- HfTaN₂ (P6̄m2): LDA N(E) within ~0.2 eV of E_F 0.311 states/eV per atom, mean Fermi speed 5.059 10⁵ m/s
- PdNiGeSi (Pmn2₁), (100) surface, 6.8 Å thick film: PBEsol N(E) within ~0.2 eV of E_F 0.430 states/eV per atom
- TiTaGe₂Si₂ (C2), (100) surface, 10.6 Å thick film: r2SCAN N(E) within ~0.2 eV of E_F 0.453 states/eV per atom
- dhcp cobalt metal (P6₃/mmc): LDA N(E) within ~0.2 eV of E_F 0.986 states/eV per atom, mean Fermi speed 3.036 10⁵ m/s, spin polarization around the Fermi energy -56.89 %, maximum spin magnetic moment on a single atom 1.589 μB [lab value: Co (phase not stated): ordered moment 1.71 μB (for Co, net of 3d and 4s parts, neutron diffraction)]
- LaTiAl₄ (P6/mmm), (112̄0) surface, 6.7 Å thick film: PBEsol N(E) within ~0.2 eV of E_F 0.688 states/eV per atom
- ScBC (P63/mmc), (11-20) surface, 4.4 Å film: r2SCAN N(E) within ~0.2 eV of E_F 0.441 states/eV per atom
- TiNbCu₂ (P2/m), (001) surface, 8.8 Å thick film: r2SCAN N(E) within ~0.2 eV of E_F 1.062 states/eV per atom
- YRu₂Si₂ (I4/mmm): rev-vdW-DF2 N(E) within ~0.2 eV of E_F 0.501 states/eV per atom
- B2 nickel monoaluminide, (110) surface, 10.1 Å thick film: PBE N(E) within ~0.2 eV of E_F 0.511 states/eV per atom
- marcasite-type nickel diantimonide: PBE N(E) within ~0.2 eV of E_F 0.412 states/eV per atom
- ZrC, (001) film, about 9 Å thick, with Ti for the outermost Zr: PBE N(E) within ~0.2 eV of E_F 0.152 states/eV per atom
- hcp elemental cadmium, (0001) surface, 10.6 Å thick film: PW91 (remark: doubtful) N(E) within ~0.2 eV of E_F 0.244 states/eV per atom
- eta-AuSn₄ (Ccce), (001) surface, 9.8 Å thick film: PBEsol N(E) within ~0.2 eV of E_F 0.449 states/eV per atom
- HfTiSi₂ (Pmn2₁): PBEsol N(E) within ~0.2 eV of E_F 0.272 states/eV per atom
- Sn₃Ge₃H₂, nanosheet: LDA N(E) within ~0.2 eV of E_F 0.047 states/eV per atom
- TaNbC₂ (C2/m), (100) surface, 17.8 Å thick film: RPBE N(E) within ~0.2 eV of E_F 0.288 states/eV per atom
- Ti2SiGe (C2/m), (100) surface, 11.1 Å film: WC N(E) within ~0.2 eV of E_F 0.599 states/eV per atom
- TiSi₂ (titanium disilicide), (001)-oriented film, thickness of about 9 Å, with substitution of the outermost Ti by Ta: MS2 N(E) within ~0.2 eV of E_F 0.637 states/eV per atom
- δ-titanium(III) nitride: rVV10 N(E) within ~0.2 eV of E_F 0.432 states/eV per atom, mean Fermi speed 6.901 10⁵ m/s
- NiCu₃ (R3̄m), (112̄0) surface, 3.7 Å thick film: r2SCAN N(E) within ~0.2 eV of E_F 0.479 states/eV per atom, spin polarization around the Fermi energy -34.72 %, maximum spin magnetic moment on a single atom 0.695 μB
- CoNiAl₂ (P4/mmm), (110) surface, 8.2 Å thick film: PBE N(E) within ~0.2 eV of E_F 0.537 states/eV per atom, spin polarization around the Fermi energy 8.21 %, maximum spin magnetic moment on a single atom 0.367 μB
- kotulskite (palladium monotelluride), (112̄0) surface, 6.3 Å thick film: PBE N(E) within ~0.2 eV of E_F 0.463 states/eV per atom
- AlSb, (100) film, about 14 Å thick, with As for the outermost Sb: LDA (remark: doubtful) N(E) within ~0.2 eV of E_F 0.412 states/eV per atom
- Pt₂CdZn (P4/mmm), (110) surface, 4.1 Å thick film: PBEsol N(E) within ~0.2 eV of E_F 0.371 states/eV per atom
- Ta (Im-3m), (110) surface, 9.4 Å film: r2SCAN N(E) within ~0.2 eV of E_F 1.237 states/eV per atom
- NbS₂ (niobium(IV) sulfide) (P3̄m1), nanosheet, 4 monolayers: PBE+D3(BJ) N(E) within ~0.2 eV of E_F 0.552 states/eV per atom
- RuRhAl₂ (P4/mmm), (110) surface, 4.2 Å thick film: r2SCAN N(E) within ~0.2 eV of E_F 0.774 states/eV per atom
- Pt2Mo-type VNi₂, (001) surface, 11.4 Å thick film: PW91 N(E) within ~0.2 eV of E_F 1.256 states/eV per atom
- MnP-type PtGe (Pnma): PBE N(E) within ~0.2 eV of E_F 0.268 states/eV per atom
- Ag₃In (P6̄m2), (112̄0) surface, 7.7 Å thick film: PBE (remark: doubtful) N(E) within ~0.2 eV of E_F 0.304 states/eV per atom
- LaScTe, (100) film, about 9 Å thick (on the ordered crystal's own axes), with Nb for the outermost Sc: r2SCAN N(E) within ~0.2 eV of E_F 0.981 states/eV per atom
- Ag (metallic silver) (Fm3̄m), (001) surface, 8.0 Å thick film: LDA N(E) within ~0.2 eV of E_F 0.262 states/eV per atom